HSE06 run on AlTa3C2 in #194, at the r2SCAN equilibrium geometry (remark: this method found a gap on its coarse mesh, which may be false) finished: ballistic conductance per area (across the (0001) plane) = 0.0730 ×10¹⁵ S/m², ballistic conductance per area (across the (10-10) plane) = 0.0891 ×10¹⁵ S/m², ballistic conductance per area (across the (11-20) plane) = 0.0899 ×10¹⁵ S/m², ballistic conductance per area (across the (10-11) plane) = 0.0889 ×10¹⁵ S/m²
r²SCAN run on Pd4Zr3 in #148, at the r2SCAN equilibrium geometry finished: ballistic conductance per area (across the (0001) plane) = 0.437 ×10¹⁵ S/m², ballistic conductance per area (across the (10-10) plane) = 0.306 ×10¹⁵ S/m², ballistic conductance per area (across the (11-20) plane) = 0.304 ×10¹⁵ S/m², ballistic conductance per area (across the (10-11) plane) = 0.416 ×10¹⁵ S/m²
r²SCAN run on L12 TaRh3 in Pm-3m (remark: not checked against measurements) finished: ballistic conductance per area (across the (001) plane) = 0.765 ×10¹⁵ S/m², ballistic conductance per area (across the (110) plane) = 0.737 ×10¹⁵ S/m², ballistic conductance per area (across the (111) plane) = 0.750 ×10¹⁵ S/m², ballistic conductance per area (mean over all planes) = 0.751 ×10¹⁵ S/m²
HSE06 run on GaNi2Lu6 in #71, structure optimized with r2SCAN, axes chosen so that c > b > a finished: ballistic conductance per area (across the (001) plane) = 0.159 ×10¹⁵ S/m², ballistic conductance per area (across the (100) plane) = 0.271 ×10¹⁵ S/m², ballistic conductance per area (across the (010) plane) = 0.192 ×10¹⁵ S/m², ballistic conductance per area (across the (110) plane) = 0.236 ×10¹⁵ S/m², ballistic conductance per area (across the (101) plane) = 0.229 ×10¹⁵ S/m², ballistic conductance per area (across the (011) plane) = 0.179 ×10¹⁵ S/m²
r²SCAN run on Sc3OsC4 in Immm, r2SCAN structure, axes a < b < c finished: ballistic conductance per area (across the (111) plane) = 0.454 ×10¹⁵ S/m²
r2SCAN+SOC run on antiperovskite AlY3C, at the r2SCAN equilibrium geometry (remark: its Fermi surface is small, so slight doping could change this greatly) finished: ballistic conductance per area (across the (001) plane) = 0.0360 ×10¹⁵ S/m², ballistic conductance per area (across the (110) plane) = 0.0331 ×10¹⁵ S/m², ballistic conductance per area (across the (111) plane) = 0.0335 ×10¹⁵ S/m²
r²SCAN run on CrB-type YSi (remark: not checked against measurements) finished: ballistic conductance per area (across the (001) plane) = 0.693 ×10¹⁵ S/m², ballistic conductance per area (across the (100) plane) = 0.189 ×10¹⁵ S/m², ballistic conductance per area (across the (010) plane) = 0.282 ×10¹⁵ S/m², ballistic conductance per area (across the (110) plane) = 0.208 ×10¹⁵ S/m², ballistic conductance per area (across the (101) plane) = 0.534 ×10¹⁵ S/m², ballistic conductance per area (across the (011) plane) = 0.656 ×10¹⁵ S/m²
HSE06 run on CuTe2 in #205, at the r2SCAN equilibrium geometry finished: ballistic conductance per area (across the (001) plane) = 0.379 ×10¹⁵ S/m², ballistic conductance per area (across the (110) plane) = 0.386 ×10¹⁵ S/m², ballistic conductance per area (across the (111) plane) = 0.393 ×10¹⁵ S/m²
PBEsol run on PtBaAs2 in #63, DFT-r2SCAN optimised structure, c_0 < a_0 < b_0 finished: ballistic conductance per area (across the (001) plane) = 0.408 ×10¹⁵ S/m², ballistic conductance per area (across the (100) plane) = 0.367 ×10¹⁵ S/m², ballistic conductance per area (across the (010) plane) = 0.193 ×10¹⁵ S/m², ballistic conductance per area (across the (110) plane) = 0.360 ×10¹⁵ S/m², ballistic conductance per area (across the (101) plane) = 0.417 ×10¹⁵ S/m², ballistic conductance per area (across the (011) plane) = 0.401 ×10¹⁵ S/m²
PBEsol run on GaPt2 in #51, r2SCAN-relaxed structure, b < c < a finished: ballistic conductance per area (across the (111) plane) = 0.147 ×10¹⁵ S/m²
r²SCAN run on TiBe12 in I4/mmm, r2SCAN structure finished: ballistic conductance per area (across the (001) plane) = 0.799 ×10¹⁵ S/m², ballistic conductance per area (across the (100) plane) = 0.479 ×10¹⁵ S/m², ballistic conductance per area (across the (110) plane) = 0.505 ×10¹⁵ S/m², ballistic conductance per area (across the (101) plane) = 0.743 ×10¹⁵ S/m², ballistic conductance per area (across the (111) plane) = 0.709 ×10¹⁵ S/m²
HSE06 run on BeCu in #221, at the r2SCAN equilibrium geometry finished: ballistic conductance per area (across the (001) plane) = 1.15 ×10¹⁵ S/m², ballistic conductance per area (across the (110) plane) = 1.16 ×10¹⁵ S/m², ballistic conductance per area (across the (111) plane) = 1.23 ×10¹⁵ S/m²
HSE06 run on RhGe4 in #152, at the r2SCAN equilibrium geometry finished: ballistic conductance per area (across the (0001) plane) = 0.282 ×10¹⁵ S/m², ballistic conductance per area (across the (10-10) plane) = 0.156 ×10¹⁵ S/m², ballistic conductance per area (across the (11-20) plane) = 0.154 ×10¹⁵ S/m², ballistic conductance per area (across the (10-11) plane) = 0.208 ×10¹⁵ S/m²
LAK run on AgMgLa in #189, at the r2SCAN equilibrium geometry finished: ballistic conductance per area (across the (0001) plane) = 0.576 ×10¹⁵ S/m², ballistic conductance per area (across the (10-10) plane) = 0.361 ×10¹⁵ S/m², ballistic conductance per area (across the (11-20) plane) = 0.365 ×10¹⁵ S/m², ballistic conductance per area (across the (10-11) plane) = 0.537 ×10¹⁵ S/m²
LAK run on Tl9Pd13 in #164, at the r2SCAN equilibrium geometry finished: ballistic conductance per area (across the (0001) plane) = 0.284 ×10¹⁵ S/m², ballistic conductance per area (across the (10-10) plane) = 0.271 ×10¹⁵ S/m², ballistic conductance per area (across the (11-20) plane) = 0.268 ×10¹⁵ S/m², ballistic conductance per area (across the (10-11) plane) = 0.285 ×10¹⁵ S/m²
r²SCAN run on CdBaGe in #194, at the r2SCAN equilibrium geometry (remark: its Fermi surface is small, so slight doping could change this greatly) finished: ballistic conductance per area (across the (0001) plane) = 0.0220 ×10¹⁵ S/m², ballistic conductance per area (across the (10-10) plane) = 0.0410 ×10¹⁵ S/m², ballistic conductance per area (across the (11-20) plane) = 0.0412 ×10¹⁵ S/m², ballistic conductance per area (across the (10-11) plane) = 0.0390 ×10¹⁵ S/m²
PBEsol run on BaCuSb in P63/mmc, r2SCAN structure (remark: without dispersion, so weakly bound layers or chains may lie too far apart; it has a gap, or nearly one, in some functional, so may be no metal) finished: ballistic conductance per area (across the (0001) plane) = 0.0328 ×10¹⁵ S/m², ballistic conductance per area (across the (10-10) plane) = 0.0569 ×10¹⁵ S/m², ballistic conductance per area (across the (11-20) plane) = 0.0572 ×10¹⁵ S/m², ballistic conductance per area (across the (10-11) plane) = 0.0545 ×10¹⁵ S/m²
HSE06 run on Ru2LaAs2 in #139, at the r2SCAN equilibrium geometry finished: ballistic conductance per area (across the (001) plane) = 0.638 ×10¹⁵ S/m², ballistic conductance per area (across the (100) plane) = 0.384 ×10¹⁵ S/m², ballistic conductance per area (across the (110) plane) = 0.372 ×10¹⁵ S/m², ballistic conductance per area (across the (101) plane) = 0.437 ×10¹⁵ S/m², ballistic conductance per area (across the (111) plane) = 0.408 ×10¹⁵ S/m²
HSE06 run on Cu2Lu in #74, structure optimized with r2SCAN, axes chosen so that c > b > a finished: ballistic conductance per area (across the (001) plane) = 0.549 ×10¹⁵ S/m², ballistic conductance per area (across the (100) plane) = 0.796 ×10¹⁵ S/m², ballistic conductance per area (across the (010) plane) = 0.548 ×10¹⁵ S/m², ballistic conductance per area (across the (110) plane) = 0.780 ×10¹⁵ S/m², ballistic conductance per area (across the (101) plane) = 0.740 ×10¹⁵ S/m², ballistic conductance per area (across the (011) plane) = 0.554 ×10¹⁵ S/m²
r²SCAN run on SnAu2Sc2 in #127, at the r2SCAN equilibrium geometry finished: ballistic conductance per area (across the (001) plane) = 0.634 ×10¹⁵ S/m², ballistic conductance per area (across the (100) plane) = 0.228 ×10¹⁵ S/m², ballistic conductance per area (across the (110) plane) = 0.220 ×10¹⁵ S/m², ballistic conductance per area (across the (101) plane) = 0.596 ×10¹⁵ S/m², ballistic conductance per area (across the (111) plane) = 0.565 ×10¹⁵ S/m²
HSE06 run on α-Nb2C in #62, r2SCAN-relaxed structure, b < c < a finished: ballistic conductance per area (across the (001) plane) = 0.215 ×10¹⁵ S/m², ballistic conductance per area (across the (100) plane) = 0.172 ×10¹⁵ S/m², ballistic conductance per area (across the (010) plane) = 0.171 ×10¹⁵ S/m², ballistic conductance per area (across the (110) plane) = 0.173 ×10¹⁵ S/m², ballistic conductance per area (across the (101) plane) = 0.211 ×10¹⁵ S/m², ballistic conductance per area (across the (011) plane) = 0.186 ×10¹⁵ S/m²
r²SCAN run on InPtLi2 in #216, at the r2SCAN equilibrium geometry finished: ballistic conductance per area (across the (001) plane) = 0.818 ×10¹⁵ S/m², ballistic conductance per area (across the (110) plane) = 0.779 ×10¹⁵ S/m², ballistic conductance per area (across the (111) plane) = 0.785 ×10¹⁵ S/m²
LAK run on RhSc3C4 in #71, structure optimized with r2SCAN, axes chosen so that c > b > a (remark: the lattice has imaginary phonons at 295 K in one or more functionals) finished: ballistic conductance per area (across the (111) plane) = 0.485 ×10¹⁵ S/m²
r²SCAN run on Ta5Sb4 in #87, at the r2SCAN equilibrium geometry finished: ballistic conductance per area (across the (001) plane) = 0.339 ×10¹⁵ S/m², ballistic conductance per area (across the (100) plane) = 0.284 ×10¹⁵ S/m², ballistic conductance per area (across the (110) plane) = 0.263 ×10¹⁵ S/m², ballistic conductance per area (across the (101) plane) = 0.332 ×10¹⁵ S/m², ballistic conductance per area (across the (111) plane) = 0.327 ×10¹⁵ S/m²
r²SCAN run on CuIrB in #43, DFT-r2SCAN optimised structure, c_0 < a_0 < b_0 finished: ballistic conductance per area (across the (001) plane) = 0.215 ×10¹⁵ S/m², ballistic conductance per area (across the (100) plane) = 0.167 ×10¹⁵ S/m², ballistic conductance per area (across the (010) plane) = 0.193 ×10¹⁵ S/m², ballistic conductance per area (across the (110) plane) = 0.191 ×10¹⁵ S/m², ballistic conductance per area (across the (101) plane) = 0.206 ×10¹⁵ S/m², ballistic conductance per area (across the (011) plane) = 0.216 ×10¹⁵ S/m²
PBEsol run on NiLu in #62, r2SCAN-relaxed structure, b < c < a finished: ballistic conductance per area (across the (111) plane) = 0.577 ×10¹⁵ S/m²
r2SCAN+SOC run on L12 Mg3In in Pm-3m (remark: not checked against measurements) finished: ballistic conductance per area (across the (001) plane) = 0.751 ×10¹⁵ S/m², ballistic conductance per area (across the (110) plane) = 0.768 ×10¹⁵ S/m², ballistic conductance per area (across the (111) plane) = 0.762 ×10¹⁵ S/m², ballistic conductance per area (mean over all planes) = 0.763 ×10¹⁵ S/m²
r²SCAN run on Ru2Si in Pnma, r2SCAN structure, axes b < a < c finished: ballistic conductance per area (across the (111) plane) = 0.636 ×10¹⁵ S/m²
LAK run on PdY in #63, r2SCAN-relaxed structure, a < c < b finished: ballistic conductance per area (across the (111) plane) = 0.672 ×10¹⁵ S/m²
r²SCAN run on Mg in I4/mmm, r2SCAN structure (remark: in the main functional it relaxed into a higher symmetry; the lattice has imaginary phonons at 295 K in one or more functionals) finished: ballistic conductance per area (across the (001) plane) = 0.921 ×10¹⁵ S/m², ballistic conductance per area (across the (100) plane) = 0.921 ×10¹⁵ S/m², ballistic conductance per area (across the (110) plane) = 0.922 ×10¹⁵ S/m², ballistic conductance per area (across the (101) plane) = 0.921 ×10¹⁵ S/m², ballistic conductance per area (across the (111) plane) = 0.922 ×10¹⁵ S/m²
r2SCAN+SOC run on CrB-type AlHf (remark: not checked against measurements) finished: ballistic conductance per area (across the (001) plane) = 0.420 ×10¹⁵ S/m², ballistic conductance per area (across the (100) plane) = 0.827 ×10¹⁵ S/m², ballistic conductance per area (across the (010) plane) = 0.403 ×10¹⁵ S/m², ballistic conductance per area (across the (110) plane) = 0.809 ×10¹⁵ S/m², ballistic conductance per area (across the (101) plane) = 0.737 ×10¹⁵ S/m², ballistic conductance per area (across the (011) plane) = 0.417 ×10¹⁵ S/m²
LAK run on TaPbSe2 in #187, at the r2SCAN equilibrium geometry (remark: the lattice has imaginary phonons at 295 K in one or more functionals) finished: ballistic conductance per area (across the (0001) plane) = 0.157 ×10¹⁵ S/m², ballistic conductance per area (across the (10-10) plane) = 0.450 ×10¹⁵ S/m², ballistic conductance per area (across the (11-20) plane) = 0.432 ×10¹⁵ S/m², ballistic conductance per area (across the (10-11) plane) = 0.446 ×10¹⁵ S/m²